r²SCAN gives HfTeO5 in #9 (remark: or more) a maximum eigenvalue of the hole effective-mass tensor of 50 m_e.